Compound	Symmetry	Method	Result
Hf5Hg2B8	P-3m1	DFT (r2SCAN)	density ρ 12.60 g/cm3; energy relative to competing phases 4 meV/atom; cohesive energy of the solid 6.35 eV atom⁻¹; D(EF) 0.11 per eV per atom
Hg3Bi4Sb2	P-1	r2SCAN+rVV10	density ρ 10.11 g/cm3; energy relative to competing phases 56 meV/atom; cohesive energy of the solid 1.95 eV atom⁻¹; D(EF) 0.29 per eV per atom
Ti4WC4N	Cmcm	DFT (r2SCAN)	density ρ 7.28 g/cm3; energy relative to competing phases 5 meV/atom; cohesive energy of the solid 7.24 eV atom⁻¹; D(EF) 0.21 per eV per atom
tin ditelluride (SnTe2)	I4/mcm	r2SCAN+rVV10	density ρ 6.58 g/cm3; energy relative to competing phases 90 meV/atom; cohesive energy of the solid 2.93 eV atom⁻¹; D(EF) 0.07 per eV per atom
Ba3LaCu4OSe4F3	P-1	DFT (r2SCAN)	density ρ 6.22 g/cm3; energy relative to competing phases 47 meV/atom; cohesive energy of the solid 4.77 eV atom⁻¹
Ac3BeN3	P4/mmm	DFT (r2SCAN)	density ρ 9.14 g/cm3; energy relative to competing phases 31 meV/atom; cohesive energy of the solid 5.23 eV atom⁻¹; D(EF) 0.31 per eV per atom
La2Zr4Ti2N9	C2/m	DFT (r2SCAN)	density ρ 6.29 g/cm3; energy relative to competing phases 111 meV/atom; cohesive energy of the solid 6.63 eV atom⁻¹; D(EF) 0.31 per eV per atom
BeGaAsTe	I2_12_12_1	r2SCAN+rVV10	density ρ 5.19 g/cm3; cohesive energy of the solid 3.51 eV atom⁻¹
(VO)2P2O7	Pbcn	DFT (r2SCAN)	density ρ 3.44 g/cm3; energy relative to competing phases 3 meV/atom; cohesive energy of the solid 5.69 eV atom⁻¹
Sc5Zr7Ni8Cu4Sn12	Pm	DFT (r2SCAN)	density ρ 7.19 g/cm3; energy relative to competing phases 0 meV/atom; cohesive energy of the solid 4.92 eV atom⁻¹; D(EF) 0.13 per eV per atom
LiIn2AsTe2	P-4m2	r2SCAN+rVV10	density ρ 5.08 g/cm3; energy relative to competing phases 8 meV/atom; cohesive energy of the solid 3.11 eV atom⁻¹
GdAl23Ge6O48	Pm	DFT (r2SCAN)	density ρ 4.23 g/cm3; energy relative to competing phases 36 meV/atom; cohesive energy of the solid 6.11 eV atom⁻¹